DFT results

According to PBEsol on HSE06 geometries, the mean line of the regular Si atoms inside the amorphous SiO2 in a stack of SiO2 film on (1-100)-oriented 4H-SiC (remark: one small model of the interface; the frozen core made Si's shifts 12% too large in test molecules) has a standard deviation over atoms of the initial-state Si 2p shift of 0.27 eV.
According to PBEsol on HSE06 geometries, the mean line of the regular Si atoms inside the amorphous SiO2 in a stack of SiO2/Si3N4 (remark: one small model of the interface; the frozen core made Si's shifts 12% too large in test molecules) has a standard deviation over atoms of the initial-state Si 2p shift of 0.21 eV.
At the PBEsol on HSE06 geometries level, the mean line of the regular Si atoms inside the Si in a stack of HfO2/Si(001) stack (remark: one small model of the interface; the frozen core made Si's shifts 12% too large in test molecules) shows a standard deviation over atoms of the initial-state Si 2p shift of 0.08 eV.
At the PBEsol on HSE06 geometries level, the mean line of the regular Si atoms inside the Si in a stack of SiO2 on Si(111) (model 2) (remark: one small model of the interface; the frozen core made Si's shifts 12% too large in test molecules) shows a standard deviation over atoms of the initial-state Si 2p shift of 0.06 eV.
According to PBEsol on r2SCAN geometries, the mean line of the regular Si atoms 3 to 5.5 Å from the metal in the amorphous SiO2 in a stack of amorphous SiO2 film with TiN(001) top and bottom electrodes and 1.7 × 10¹⁴ cm⁻² of extra oxygen (remark: one small model of the interface; the frozen core made Si's shifts 12% too large in test molecules) has a standard deviation over atoms of the initial-state Si 2p shift of 0.28 eV.
According to PBEsol on HSE06 geometries, the mean line of the regular Si atoms inside the amorphous SiO2 in a stack of interface model of orthorhombic HfO2(100) on a-SiO2 (remark: one small model of the interface; the frozen core made Si's shifts 12% too large in test molecules) has a standard deviation over atoms of the initial-state Si 2p shift of 0.18 eV.
At the PBEsol on HSE06 geometries level, the mean line of the regular Si atoms inside the amorphous SiO2 on the channel's upper face in a stack of film of HfO2 on nitrided-SiO2/Si(001) (remark: one small model of the interface; the frozen core made Si's shifts 12% too large in test molecules) shows a standard deviation over atoms of the initial-state Si 2p shift of 0.27 eV.